One Xe atom in organosilicate glass (SiCOH) with one methyl group to each Si (modelled as Si22C22O33H66) was studied in r2SCAN+rVV10 (remark: not checked against measurements; the glass is a bond-switching model), where its solution energy at the most stable site (relative to the free gas, negative if bound, median of 5 cells) equals -0.18 eV and its incorporation energy with zero-point correction at the most stable site (from the free gas, negative if exothermic, median over 5 cells) equals -0.18 eV.
Within harmonic transition-state theory on rev-vdW-DF2, CH2CNH(a) → CHCNH(a) + H(a) on the Rh(111) facet (remark: this method missed its lab check on barriers) is found to have a log10 of the rate constant of the forward reaction in s⁻¹ at 200 °C of 7.0, a log10 of the rate constant of the forward reaction in s⁻¹ at 300 °C of 8.1, a log10 of the rate constant of the forward reaction in s⁻¹ at 400 °C of 8.9, a lg(k_rev/s⁻¹) at 300 °C, site-normalised, unit coverages of 7.9 and a base-10 logarithm of the reactive sticking coefficient at 300 °C of 0.0.
tetragonal (P42/nmc) ZrO2 with Ge on 3.12% of the cation sites and uncompensated vacancies on 1.56% of the O sites (stress-free, one quasi-random Zr31GeO63 cell) was studied in r2SCAN meta-GGA (remark: not checked against measurements), where its mean high-frequency relative permittivity equals 5.12.
The reaction Mo(C6H6)2 → C12H11Mo* + H* (by C-H scission) at a full inhibitor layer of acetylacetone (enol) (bound by Hacac → C5H7O2* + ½ H2; 2.7 per nm²), less one molecule per cell, on clean tungsten (110) surface (1.48 nm² cell) was studied in r2SCAN+rVV10 (remark: not checked against measurements; a spectator ligand has slipped on or left its metal; other bonds change too), where its activation barrier from the adsorbed state equals 0.49 eV.
BuOH adsorbed on hydroxylated monoclinic ZrO2(-111), with 4.5 bridging OH per nm² (coverage 0.75 per nm², intact) was studied in RPBE-D3//r2SCAN+rVV10 (remark: not checked against measurements; a bond of the surface opens), where its adsorption energy (negative if bound) equals -1.28 eV.
the reaction Si(SiH3)F2-SiH3 + HF (Si-Si cleavage, aqueous, Si cluster model) (no further explicit waters, etchant at 1 mol/L, direct path with no adduct) was studied in ωB97M-V/C-PCM//B3LYP-D4 (remark: this method missed its lab check; the change with temperature is unreliable), where its decadic logarithm of the Eyring–Polanyi rate per bond in s⁻¹ at 80 °C with etchant at 1 mol dm⁻³ equals -12.6.
Within HSE06 ΔSCF on r2SCAN+rVV10 geometries, a C atom (in C10H31N5Ta; bonded to 3 H and N; one of 10 alike) of reacted Ta(NMe2)5 (turned into C10H31N5Ta (with H from the slab, on Hf and O)) on hydroxylated monoclinic HfO2(-111) surface (2.3 terminal OH/nm², 2.3 bridging OH/nm²) (coverage 0.76 per nm²) (remark: its lab check passed, but had no case like this; other products may be lower) is found to have a binding energy E_b of the carbon 1s level with respect to the vacuum level of the surface without adsorbates (calibrated to one measured line) of 290.06 eV.
Within B2GP-PLYP-D3(BJ)//ωB97X-D3(BJ), the gas-phase dissociative ionization e⁻ + NiF2 → NiF + F⁺ + 2 e⁻ (remark: not checked against measurements) is found to have a thermochemical threshold at 0 K of 22.06 eV.
An O atom (neighbours Ga at 1.85 Å (which has 4 O), Ga at 1.86 Å (4 O), In at 2.19 Å (6 O)) in amorphous phase of In-Ga-Zn-O with 4:2:3 cation stoichiometry (defect-free, quenched sample 5) was studied in HSE06 ΔSCF on r2SCAN geometries (remark: not checked against measurements; a learned potential made the glass), where its ΔE_B(O 1s) with respect to the pristine-film O average equals 0.09 eV.
Within r2SCAN meta-GGA, wurtzite GaN with Zn on 8.33% of the cation sites and Ti on 8.33% of the cation sites ((0001) film at 0% biaxial strain, one quasi-random Ga40Zn4Ti4N48 cell) (remark: the same calculation in r2SCAN+rVV10 missed its lab check) is found to have an ε∞ (E ⊥ c) of 5.75 and an ε_∞ parallel to c of 6.06.
a Si dangling bond (backed by two Si and one O) near the interface of Al2O3/SiO2 on Si(001) (0.5 Å into the Si from interface 4, the lower (001) face of Si against SiO2) was studied in TASK (remark: one site in one model; the same calculation in HSE06 failed its lab check), where its effective correlation energy U_eff at charge state 0 equals 0.99 eV.
A pair made of the Si vacancy and the Ge vacancy in zinc-blende SiGe (F-43m, no. 216) (an ordered alloy, charge -2, spin 1, about Cs symmetry, nucleus: Si with 3 Ge at 2.47 to 2.62 Å and 2 Si at 2.77 to 2.79 Å, 4.33 Å from the atom with the most spin) was studied in r2SCAN on HSE06 geometries (remark: rough, as it's sensitive to the k-mesh; the isotropic part lacks core polarization), where its isotropic hyperfine interaction with the ²⁹Si nucleus equals -54.2 MHz and its silicon-29 dipolar hyperfine coupling constant (A∥ − A_iso)/2 equals -0.59 MHz.